Relaxed structures from a DFT study of S on P's site at the P core of the 30° Shockley partial in GaP (F-43m)

They can include metastable forms and reference structures, such as a clean host or a free molecule. Learned potentials proposed many of the starting structures, and made any amorphous part.

The defect in the dipole's cell (Ga288P287S, charge -2, net moment 1 μB), relaxed in r2SCAN:
576
Lattice="20.6184 -18.908 0.9328 19.5518 18.908 -0.8187 0 0 15.4207" pbc="T T T"
P 12.015 9.041 -0.342
Ga 27.628 9.857 -0.276
P 16.533 5.893 -0.176
Ga 25.444 6.684 -0.196
P 18.741 9.033 -0.155
P 25.418 9.041 -0.2
Ga 14.258 9.821 -0.222
P 14.282 12.188 -0.195
Ga 16.586 3.53 -0.115
Ga 23.287 3.534 -0.093
P 23.227 5.892 -0.145
Ga 18.762 6.672 -0.144
Ga 20.969 9.817 -0.149
P 20.972 12.177 -0.115
Ga 16.525 12.967 -0.122
Ga 23.198 12.96 -0.144
P 23.207 15.324 -0.071
Ga 14.522 0.382 0.027
P 16.583 15.328 -0.037
Ga 18.824 16.128 -0.009
P 12.336 -0.414 0.078
Ga 12.441 -2.767 0.239
Ga 25.824 -2.748 0.229
P 28.167 -6.674 0.391
Ga 10.295 -5.933 0.421
P 10.262 -3.6 0.41
P 30.423 -3.449 0.389
Ga 30.406 -5.838 0.482
P 8.072 -6.71 0.573
Ga 5.881 -2.849 0.672
Ga 32.691 -2.701 0.829
S 5.961 -0.476 0.881
Ga 3.798 0.381 0.917
P 39.61 -0.412 1.081
Ga 37.419 0.397 1.131
P 32.864 -0.355 1.232
P 4.091 2.732 1.174
Ga 6.367 3.487 1.281
Ga 33.164 3.605 1.444
P 6.4 5.87 1.352
P 33.202 5.953 1.477
Ga 8.652 6.652 1.503
P 10.979 2.698 1.642
P 30.952 2.889 1.61
Ga 28.76 6.742 1.609
P 28.744 9.086 1.628
Ga 10.895 9.857 1.56
Ga 13.204 3.519 1.733
P 13.163 5.89 1.66
P 26.561 5.907 1.723
Ga 15.398 6.674 1.737
P 15.387 9.039 1.718
Ga 24.304 9.82 1.737
P 9.037 -0.523 1.802
P 17.724 2.746 1.833
P 24.406 2.748 1.838
Ga 19.944 3.529 1.846
Ga 26.614 3.545 1.776
P 19.886 5.889 1.791
Ga 22.109 6.674 1.783
P 22.082 9.032 1.775
Ga 17.622 9.82 1.77
P 17.638 12.182 1.806
P 24.298 12.175 1.771
Ga 19.87 12.968 1.825
P 28.885 -0.391 1.881
Ga 24.532 0.389 1.935
P 19.917 15.33 1.908
Ga 22.148 16.125 1.897
P 15.639 -0.398 1.981
P 22.323 -0.405 1.969
Ga 11.161 0.344 1.98
Ga 17.846 0.387 1.963
P 18.007 -16.142 2.127
Ga 20.234 -15.346 2.102
P 20.232 -3.546 2.1
Ga 15.757 -2.755 2.106
Ga 22.454 -2.763 2.107
P 20.298 -12.985 2.173
Ga 15.865 -12.179 2.222
Ga 22.532 -12.202 2.189
P 15.869 -9.824 2.239
P 22.553 -9.839 2.209
Ga 18.089 -9.043 2.202
P 18.067 -6.686 2.179
P 24.78 -6.696 2.224
Ga 13.605 -5.903 2.236
Ga 20.289 -5.904 2.169
P 13.554 -3.55 2.174
P 26.971 -3.538 2.198
Ga 29.202 -2.709 2.239
Ga 30.936 0.63 2.242
Ga 24.79 -9.061 2.258
Ga 11.416 -9.047 2.345
P 11.394 -6.699 2.348
Ga 27.014 -5.901 2.292
Ga 9.162 -2.765 2.349
P 29.281 -9.869 2.396
P 31.531 -6.667 2.445
Ga 6.96 -5.934 2.519
P 6.966 -3.585 2.586
Ga 33.784 -5.912 2.654
P 33.834 -3.548 2.739
Ga 36.1 -2.779 2.833
P 2.745 -0.413 2.861
Ga 0.542 0.398 2.912
P 36.327 -0.42 3.04
Ga 7.495 0.427 3.149
Ga 34.138 0.362 3.133
P 7.521 2.774 3.262
P 34.248 2.752 3.328
Ga 32.095 6.738 3.418
Ga 9.813 3.484 3.506
Ga 29.885 3.703 3.547
P 9.787 5.867 3.47
P 29.858 6.026 3.538
P 12.021 9.054 3.515
Ga 12.024 6.675 3.564
Ga 14.262 9.832 3.634
Ga 27.633 9.85 3.576
P 14.358 2.741 3.696
P 27.727 2.761 3.696
Ga 16.585 3.528 3.743
P 16.531 5.891 3.68
P 23.23 5.892 3.709
Ga 18.761 6.672 3.712
Ga 25.447 6.688 3.656
P 18.743 9.033 3.7
P 25.418 9.044 3.655
Ga 20.971 9.819 3.707
P 14.28 12.2 3.662
P 20.979 12.181 3.743
Ga 16.524 12.973 3.737
Ga 23.206 12.97 3.718
Ga 27.799 0.377 3.824
P 21.074 2.743 3.782
Ga 23.286 3.532 3.76
P 16.577 15.335 3.828
P 23.244 15.331 3.796
P 12.291 -0.416 3.941
P 18.99 -0.401 3.893
P 25.606 -0.405 3.9
Ga 14.494 0.381 3.893
Ga 21.198 0.384 3.883
Ga 18.819 16.132 3.851
P 21.339 -16.142 4.02
Ga 23.587 -15.36 4.037
P 16.891 -3.545 4.034
Ga 19.102 -2.759 4.013
Ga 16.903 -15.348 4.071
P 16.964 -12.984 4.134
P 23.65 -12.993 4.114
Ga 19.187 -12.197 4.107
P 19.202 -9.835 4.127
Ga 21.431 -9.053 4.132
P 21.414 -6.693 4.106
Ga 16.946 -5.901 4.103
Ga 23.644 -5.913 4.135
P 23.588 -3.553 4.057
Ga 12.43 -2.768 4.102
Ga 25.815 -2.756 4.091
Ga 25.897 -12.216 4.194
P 12.54 -9.827 4.25
P 25.92 -9.843 4.199
Ga 14.755 -9.04 4.173
P 14.731 -6.688 4.153
P 28.171 -6.671 4.245
P 30.437 -3.445 4.24
Ga 28.164 -9.052 4.299
Ga 10.279 -5.909 4.289
Ga 30.411 -5.835 4.335
P 10.233 -3.559 4.287
P 8.066 -6.71 4.427
Ga 5.921 -2.785 4.564
Ga 32.726 -2.733 4.672
Ga 31.002 0.628 4.723
P 6.059 -0.418 4.769
Ga 3.875 0.42 4.79
P 39.591 -0.406 4.94
Ga 37.388 0.397 5.005
P 4.087 2.776 5.034
P 33.048 -0.412 5.078
Ga 6.354 3.555 5.159
P 6.395 5.917 5.209
Ga 33.184 3.611 5.274
P 33.209 5.957 5.323
P 30.986 2.873 5.425
Ga 8.654 6.665 5.368
Ga 10.896 9.863 5.418
P 10.966 2.696 5.496
P 13.16 5.884 5.518
Ga 28.755 6.747 5.49
P 28.742 9.088 5.493
Ga 13.201 3.511 5.594
Ga 26.605 3.548 5.612
P 19.888 5.888 5.645
P 26.557 5.909 5.578
Ga 15.397 6.671 5.593
Ga 22.11 6.672 5.636
P 15.386 9.037 5.572
P 22.081 9.03 5.63
Ga 17.622 9.818 5.625
Ga 24.303 9.816 5.595
P 24.297 12.169 5.632
P 29.059 -0.34 5.728
P 17.729 2.746 5.687
P 24.399 2.748 5.693
Ga 19.948 3.528 5.7
P 17.64 12.18 5.659
Ga 19.872 12.97 5.679
Ga 22.153 16.137 5.744
P 15.668 -0.403 5.814
P 22.303 -0.408 5.833
Ga 17.866 0.387 5.804
Ga 24.502 0.388 5.812
P 19.922 15.331 5.758
Ga 11.149 0.347 5.862
P 18 -16.142 5.985
Ga 20.231 -15.347 5.96
P 20.297 -12.985 6.027
Ga 22.534 -12.203 6.044
P 18.066 -6.686 6.033
Ga 20.288 -5.905 6.024
P 13.567 -3.562 6.017
P 20.229 -3.547 5.955
Ga 15.767 -2.761 5.953
Ga 22.45 -2.765 5.963
Ga 15.87 -12.176 6.073
P 15.87 -9.823 6.092
P 22.555 -9.838 6.063
Ga 24.793 -9.056 6.116
Ga 18.09 -9.043 6.056
P 24.787 -6.689 6.079
Ga 13.612 -5.914 6.085
Ga 27.024 -5.888 6.146
P 26.993 -3.52 6.051
Ga 29.23 -2.677 6.088
Ga 11.422 -9.069 6.189
P 11.408 -6.73 6.18
P 29.283 -9.86 6.255
P 31.53 -6.663 6.302
Ga 9.177 -2.85 6.293
Ga 6.961 -5.948 6.385
Ga 33.781 -5.907 6.519
P 6.964 -3.61 6.466
P 33.823 -3.543 6.616
Ga 36.084 -2.765 6.697
P 2.746 -0.4 6.692
P 9.21 -0.579 6.751
Ga 0.553 0.401 6.754
Ga 7.117 0.375 6.769
P 36.262 -0.4 6.925
Ga 34.053 0.424 7.047
P 7.472 2.721 7.078
P 34.233 2.789 7.192
P 9.772 5.836 7.326
Ga 32.094 6.719 7.271
Ga 9.773 3.437 7.362
Ga 29.891 3.596 7.383
P 29.874 5.952 7.383
Ga 12.011 6.66 7.419
P 12.016 9.044 7.37
Ga 27.626 9.847 7.436
P 27.707 2.774 7.542
P 16.535 5.893 7.535
Ga 25.442 6.679 7.514
P 25.416 9.034 7.511
Ga 14.259 9.822 7.488
P 14.283 12.189 7.515
Ga 27.873 0.421 7.619
P 14.37 2.735 7.55
P 21.074 2.742 7.64
Ga 16.59 3.531 7.596
Ga 23.287 3.532 7.617
P 23.226 5.89 7.565
Ga 18.764 6.673 7.567
P 18.742 9.034 7.556
Ga 20.97 9.819 7.562
P 20.975 12.179 7.598
Ga 16.525 12.969 7.588
Ga 23.199 12.972 7.573
P 23.231 15.328 7.649
P 25.661 -0.394 7.728
Ga 14.571 0.375 7.739
Ga 21.187 0.383 7.745
P 16.583 15.33 7.672
Ga 18.824 16.131 7.7
P 12.401 -0.425 7.771
P 18.982 -0.403 7.753
P 21.339 -16.139 7.875
Ga 16.903 -15.343 7.931
Ga 23.585 -15.347 7.902
P 16.89 -3.547 7.89
P 23.594 -3.547 7.91
Ga 12.457 -2.785 7.95
Ga 19.101 -2.76 7.869
Ga 25.823 -2.748 7.939
P 16.962 -12.979 7.99
P 23.648 -12.983 7.975
Ga 19.187 -12.195 7.963
P 19.203 -9.833 7.982
Ga 21.432 -9.052 7.987
Ga 14.752 -9.048 8.029
P 14.73 -6.695 8.009
P 21.416 -6.69 7.961
Ga 16.944 -5.904 7.958
Ga 23.647 -5.909 7.99
Ga 25.896 -12.211 8.064
P 12.537 -9.843 8.104
P 25.919 -9.839 8.062
P 28.168 -6.669 8.103
Ga 10.317 -6.012 8.144
P 10.309 -3.704 8.142
P 30.423 -3.447 8.1
Ga 28.162 -9.049 8.158
Ga 30.407 -5.834 8.194
P 8.074 -6.725 8.287
Ga 5.897 -2.761 8.426
Ga 32.691 -2.699 8.539
P 5.98 -0.405 8.664
Ga 3.818 0.396 8.665
P 39.61 -0.408 8.78
Ga 37.419 0.398 8.834
P 32.866 -0.353 8.941
P 4.07 2.759 8.894
Ga 6.353 3.501 9.007
P 6.395 5.881 9.066
Ga 33.164 3.606 9.154
P 33.201 5.954 9.188
Ga 8.648 6.651 9.222
P 10.978 2.677 9.345
P 30.951 2.889 9.32
Ga 28.759 6.734 9.319
P 28.746 9.075 9.338
Ga 10.894 9.857 9.272
Ga 13.201 3.511 9.441
P 13.161 5.883 9.37
P 26.56 5.902 9.433
Ga 15.396 6.671 9.448
P 15.385 9.037 9.428
Ga 24.303 9.817 9.448
P 9.133 -0.606 9.535
P 17.729 2.746 9.543
P 24.405 2.746 9.549
Ga 26.613 3.542 9.487
P 19.887 5.889 9.501
Ga 22.109 6.673 9.493
P 22.082 9.03 9.485
Ga 17.62 9.818 9.481
P 17.634 12.181 9.516
P 24.299 12.169 9.481
Ga 19.866 12.969 9.534
P 28.885 -0.39 9.592
Ga 24.53 0.387 9.646
Ga 19.947 3.529 9.555
P 19.911 15.329 9.616
Ga 22.14 16.132 9.596
P 15.68 -0.405 9.688
P 22.321 -0.406 9.681
Ga 11.239 0.323 9.676
Ga 17.872 0.388 9.672
P 18.005 -16.141 9.837
Ga 20.231 -15.345 9.813
P 20.232 -3.546 9.811
Ga 15.774 -2.762 9.814
Ga 22.453 -2.763 9.817
P 20.297 -12.983 9.883
Ga 15.865 -12.179 9.932
Ga 22.531 -12.199 9.903
P 22.551 -9.836 9.921
Ga 18.089 -9.043 9.912
P 18.066 -6.686 9.89
P 24.779 -6.694 9.938
Ga 13.617 -5.918 9.944
Ga 20.289 -5.905 9.88
P 13.577 -3.565 9.879
P 26.971 -3.537 9.91
P 15.868 -9.825 9.95
Ga 24.789 -9.059 9.976
Ga 27.014 -5.899 10.004
Ga 29.202 -2.709 9.95
Ga 30.937 0.631 9.952
P 29.281 -9.869 10.109
Ga 11.43 -9.091 10.056
P 11.424 -6.76 10.059
Ga 9.197 -2.862 10.057
P 31.531 -6.667 10.155
Ga 6.963 -5.943 10.236
P 6.975 -3.606 10.306
Ga 33.783 -5.911 10.365
P 33.833 -3.548 10.448
Ga 36.098 -2.778 10.542
P 2.696 -0.407 10.566
Ga 7.277 0.308 10.634
Ga 0.515 0.401 10.626
P 36.329 -0.419 10.748
Ga 34.139 0.363 10.842
P 7.508 2.684 10.934
P 34.246 2.753 11.04
Ga 32.097 6.732 11.136
Ga 9.787 3.429 11.213
P 9.778 5.83 11.176
P 29.858 6.024 11.25
P 12.015 9.043 11.224
Ga 29.885 3.702 11.259
Ga 12.012 6.659 11.272
Ga 14.256 9.826 11.344
Ga 27.634 9.839 11.287
P 14.363 2.738 11.403
P 27.727 2.76 11.408
P 16.532 5.891 11.389
P 23.23 5.89 11.419
Ga 18.761 6.671 11.422
Ga 25.446 6.684 11.367
P 18.741 9.032 11.41
P 25.418 9.038 11.364
Ga 20.969 9.817 11.416
P 14.276 12.195 11.372
Ga 16.519 12.97 11.446
Ga 23.2 12.967 11.422
Ga 27.799 0.377 11.536
P 21.074 2.743 11.494
Ga 16.586 3.528 11.451
Ga 23.286 3.531 11.471
P 20.975 12.176 11.45
P 16.57 15.332 11.537
P 23.236 15.324 11.494
P 12.355 -0.423 11.639
P 18.993 -0.401 11.613
P 25.604 -0.405 11.612
Ga 14.536 0.378 11.589
Ga 21.199 0.384 11.598
Ga 18.81 16.131 11.557
P 21.33 -16.14 11.733
Ga 19.104 -2.759 11.727
Ga 16.902 -15.348 11.782
Ga 23.578 -15.35 11.753
P 16.963 -12.983 11.846
P 23.646 -12.987 11.831
Ga 19.186 -12.196 11.818
P 19.2 -9.834 11.839
Ga 21.429 -9.053 11.845
P 21.412 -6.692 11.819
Ga 16.947 -5.901 11.817
Ga 23.643 -5.912 11.849
P 23.587 -3.552 11.77
P 16.894 -3.545 11.751
Ga 12.45 -2.78 11.798
Ga 25.814 -2.756 11.803
Ga 25.899 -12.227 11.916
P 25.921 -9.851 11.916
Ga 14.756 -9.041 11.888
P 14.734 -6.689 11.87
P 12.543 -9.836 11.975
Ga 28.162 -9.055 12.012
P 28.17 -6.672 11.957
Ga 10.306 -5.969 11.984
Ga 30.41 -5.836 12.046
P 10.284 -3.644 11.974
P 30.436 -3.446 11.951
P 8.077 -6.726 12.136
Ga 5.904 -2.767 12.263
Ga 32.726 -2.733 12.382
Ga 31.003 0.627 12.434
P 6.003 -0.416 12.499
Ga 3.84 0.392 12.488
P 39.575 -0.408 12.656
Ga 37.377 0.396 12.721
P 4.077 2.752 12.739
P 33.051 -0.412 12.788
Ga 6.365 3.477 12.847
P 6.401 5.862 12.918
Ga 33.184 3.611 12.988
P 33.209 5.956 13.042
P 30.986 2.872 13.137
Ga 8.65 6.644 13.07
Ga 10.892 9.855 13.126
P 10.977 2.677 13.204
P 13.16 5.883 13.224
Ga 28.756 6.747 13.202
P 28.744 9.087 13.207
P 9.084 -0.578 13.283
Ga 13.197 3.511 13.298
Ga 26.605 3.548 13.323
P 26.557 5.909 13.29
Ga 15.395 6.67 13.302
Ga 22.11 6.672 13.346
P 15.385 9.036 13.281
P 22.082 9.03 13.339
Ga 17.62 9.815 13.334
Ga 24.304 9.817 13.303
P 24.298 12.17 13.334
P 29.06 -0.341 13.438
P 17.727 2.746 13.398
P 24.399 2.748 13.405
Ga 19.947 3.528 13.411
P 19.888 5.888 13.356
P 17.636 12.177 13.368
Ga 19.867 12.965 13.386
Ga 22.138 16.124 13.433
P 15.66 -0.4 13.539
P 22.301 -0.407 13.548
Ga 11.175 0.316 13.548
Ga 17.861 0.388 13.524
Ga 24.501 0.388 13.525
P 19.911 15.326 13.465
P 17.996 -16.142 13.697
Ga 20.226 -15.347 13.67
P 20.295 -12.984 13.74
P 18.065 -6.685 13.749
Ga 20.287 -5.904 13.738
P 13.565 -3.554 13.735
P 20.228 -3.546 13.67
Ga 15.766 -2.758 13.669
Ga 22.449 -2.764 13.676
Ga 15.869 -12.176 13.786
Ga 22.532 -12.203 13.759
P 15.87 -9.822 13.808
P 22.554 -9.838 13.777
Ga 24.794 -9.06 13.828
Ga 18.089 -9.042 13.77
P 24.786 -6.691 13.791
Ga 13.611 -5.907 13.8
P 26.993 -3.521 13.761
Ga 29.23 -2.678 13.798
Ga 11.422 -9.064 13.914
P 11.408 -6.724 13.909
Ga 27.023 -5.889 13.857
Ga 9.189 -2.79 13.905
P 29.281 -9.875 13.963
P 31.528 -6.669 14.012
Ga 6.965 -5.948 14.085
P 6.982 -3.606 14.144
Ga 33.778 -5.911 14.229
P 33.821 -3.546 14.327
Ga 36.083 -2.767 14.408
P 2.717 -0.415 14.396
Ga 7.311 0.309 14.44
Ga 0.533 0.4 14.472
P 36.259 -0.403 14.642
Ga 34.052 0.422 14.761
P 7.496 2.665 14.805
P 34.234 2.786 14.905
P 9.773 5.827 15.031
Ga 32.092 6.727 14.988
Ga 9.786 3.427 15.068
Ga 29.891 3.597 15.094
P 29.874 5.954 15.096
Ga 12.011 6.657 15.126
Ga 27.875 0.422 15.329
P 14.363 2.742 15.259
P 27.708 2.775 15.253
P 25.663 -0.393 15.439
P 21.072 2.743 15.351
P 18.975 -0.401 15.472
Ga 21.182 0.384 15.46
P 21.339 -16.142 15.585
Ga 23.59 -15.36 15.6
Ga 16.902 -15.343 15.643
P 16.884 -3.543 15.607
P 23.595 -3.547 15.621
Ga 19.097 -2.759 15.584
P 16.962 -12.98 15.702
P 23.65 -12.996 15.687
Ga 19.186 -12.195 15.674
P 19.203 -9.834 15.694
Ga 21.432 -9.051 15.698
Ga 14.75 -9.042 15.743
P 14.725 -6.688 15.726
P 21.416 -6.69 15.672
Ga 16.941 -5.9 15.673
Ga 23.647 -5.908 15.7
Ga 25.902 -12.232 15.762
P 25.921 -9.855 15.768
P 12.534 -9.832 15.828
Ga 28.162 -9.056 15.863
